Calculated properties

Calculations on an In atom (bonded to 6 O; 3.75 Å from the defect) at interstitial H (charge -1; as a hydroxyl; nearest metals Zn at 2.3 Å, Zn at 2.4 Å, Zn at 2.5 Å, Zn at 2.6 Å and In at 2.8 Å) in a-In–Ga–Zn–O with cation ratio In:Ga:Zn = 2:1:3 with HSE06 on r2SCAN geometries (remark: such values missed their lab check, which had only other elements; a learned potential made the glass; metals trap two of the electrons, and in HSE06 such forms are almost never as stable as charge +1; includes a lasting rearrangement of the glass) yield a C_Q (e²qQ/h) of ¹¹⁵In of -160 MHz. Calculations on the recoil ejection of Cl from the surface of monolayer of MoS2, then modified (added Cl: 2.9 per nm²) (kick along the outward normal to the Cl atom, which has 1 Cl-Mo bond to the surface and is outermost, 1.40 nm² cell at 0 K) with RPBE on r2SCAN geometries (remark: not checked against measurements) yield a neutral Cl removal energy at frozen geometry of 2.98 eV. Calculations on the reaction Si-O + HCl → Si-Cl + H-O of one molecule with one Si-O bond in a-HfSiO4 (at one 1.62 Å bond picked as typical, with the attacked Si bonded to 4 O, and the leaving O to 2 Si at an angle of 138° to the bond) with rev-vdW-DF2 on r2SCAN+rVV10 geometries (remark: not checked against measurements; a learned potential made the glass; other bonds change too; the search is unsure in glasses with a metal) yield an energy of the pre-reaction complex relative to the gas-phase molecule and the bare glass of 0.96 eV. With r2SCAN molecular dynamics, we obtain for the recoil ejection of I from the surface of surface obtained by adding 6.1 I atoms per nm² to bare Cu(111) (kick along the outward normal to the I atom, which has 3 I-Cu bonds to the surface and is outermost, 0.66 nm² cell at 0 K, one trajectory after a recoil of 3.1 eV) (remark: may be off, as the trajectory didn't conserve energy well) an I kinetic energy perpendicular to the surface at 24.77 fs of 2.59 eV, an I kinetic energy perpendicular to the surface at 53.92 fs of 1.84 eV, an I kinetic energy perpendicular to the surface at 88.52 fs of 1.22 eV, an I kinetic energy perpendicular to the surface at 124.4 fs of 0.82 eV, an I kinetic energy perpendicular to the surface at 178.2 fs of 0.51 eV and an I kinetic energy perpendicular to the surface at 237.99 fs of 0.35 eV. With HSE06, we obtain for the complex formed by O-site S and a vacant O site (SO–VO) in monoclinic hafnia (charge -1, spin 1/2, on the O site with 3 Hf at a mean 2.08 Å and the O site with 3 Hf at a mean 2.08 Å, about C1 symmetry, nucleus: Hf with 7 O at 2.05 to 2.24 Å, 3.49 Å from the atom with the most spin) (remark: hardly checked against measurements for such a metal; this charge is never the stable one; the orbital term is left out, and may be large; the isotropic part lacks core polarization) a hafnium-177 hyperfine interaction tensor eigenvalue closest to zero of 11.6 MHz, an intermediate-magnitude principal value of the ¹⁷⁷Hf hyperfine tensor of 12.5 MHz and a hafnium-177 hyperfine interaction tensor eigenvalue farthest from zero of 12.7 MHz. Calculations on thermal ALD of Rh on Rh(211) from [RhCl(PF3)2]2, then HCOOH (doses: 10 Pa for 2 s then 100 Pa for 10 s, with 5 s purges) with a mean-field microkinetic model on optB88-vdW//rev-vdW-DF2 (worse than guessing on published processes) (remark: this model missed its lab check; every site acts as a step edge in the model) yield a T_low of the atomic layer deposition window, scanned from 50 to 400 °C of 75 °C and an ALD process window, max. temperature (50–400 °C scanned) of 275 °C. With rev-vdW-DF2//r2SCAN+rVV10, we obtain for the reaction N-H* + ZnMe2 → N-ZnMe* + CH4 (first ligand exchange) on β-Si3N4(0001) terminated with 6.0 NH2 and 6.0 NH groups per nm² (1.50 nm² cell) (remark: r2SCAN+rVV10 missed its lab check on barriers) an activation energy Ea measured from the adsorbed state of 1.31 eV, a TS energy relative to isolated reactants of 0.89 eV, an activation barrier for the reverse reaction, starting from the adsorbed products of 1.76 eV and an overall ΔE‡ including the desorption step (greatest rise from any state to any that follows it) of 1.31 eV. With r²SCAN, we obtain for a Ga atom (bonded to 4 O; 3.96 Å from the defect) at an O vacancy (charge 0; the missing O was bonded to 2 Ga and 1 Zn; nearest metals Ga at 1.5 Å, Ga at 1.6 Å, Zn at 2.7 Å, Ga at 3.0 Å and Ga at 3.5 Å) in a-In–Ga–Zn–O with cation ratio In:Ga:Zn = 1:4:1 (remark: not checked against measurements; a learned potential made the glass; with the core hole its sign may differ) an initial-state ΔBE(Ga 1s) vs. the Ga mean in the defect-free film of 0.32 eV and a Ga 1s binding energy shift in the initial-state approximation, relative to the same atom without the defect of 0.13 eV. With HSE06 ΔSCF, we obtain for a Si atom (bonded to 3 O at 1.59 to 1.84 Å and 1 N at 1.67 Å; 2.8 Å from the defect's centre; 2.2 Å into the amorphous Si4O5N2 from the interface) at an O vacancy (charge +1; spin moment 1 μB; 4.7 Å into the amorphous Si4O5N2 from the interface) in a stack of Si4O5N2 on Si(001) (remark: atoms' shifts narrowly missed their lab check; one small model of the interface; the mean of any spin-split line; atoms move off their sites; a bond of the stack has broken; the frozen core made Si's shifts 12% too large in test molecules; includes this model's interface dipole) a silicon 2p core-electron binding energy relative to its average inside the Si with the defect absent of 4.53 eV. Calculations on polar orthorhombic (Pca21) HfO2 with Al on 6.25% of the cation sites and Mo on 3.12% of the cation sites (stress-free, one quasi-random Hf29Al2MoO64 cell, single domain, axis 1 the long one and 3 along the polarization as counted from fluorite) with r²SCAN (remark: not checked against measurements) yield a second-order elastic constant C11 of 221 GPa, a second-order elastic constant C22 of 364 GPa, a second-order elastic constant C33 of 370 GPa, a second-order elastic constant C23 of 103 GPa, a second-order elastic constant C13 of 40 GPa and a second-order elastic constant C12 of 69 GPa. Calculations on an O atom (neighbours Zn at 1.89 Å (which has 4 O), In at 2.12 Å (6 O), In at 2.13 Å (6 O)) in a-In–Ga–Zn–O with cation ratio In:Ga:Zn = 1:1:2 (defect-free, quenched sample 8, 1 eV broadening, energy scale calibrated to ZnO's measured peak) with r2SCAN with half a core hole (remark: such values missed their lab check; a learned potential made the glass) yield an O K-edge onset energy (σ = 0.25 Mb) of 530.83 eV, an O K-edge absorption centroid position in the 528–548 eV window of 538.67 eV, an O K-edge XANES peak energy (peak 1 of 4) of 532.6 eV, a hν at the 2nd of 4 O K-edge absorption maxima of 537.7 eV, an energy position of peak 3 of 4 in the O K-edge absorption spectrum of 539.8 eV and an oxygen K-edge absorption peak energy (4th of 4 peaks) of 544.0 eV. Calculations on In-site Co (CoIn) in tetragonal ordered In0.5Al0.5P (P-4m2) (in the growth that favours it most, with chemical potentials relative to the elements of -0.38 eV for Co and -0.1 eV for In) with r2SCAN with HSE06 band edges (remark: the defect may not keep this charge in a larger cell; not checked against measurements) yield a formation energy (charge +2, Fermi level at VBM) of 2.17 eV.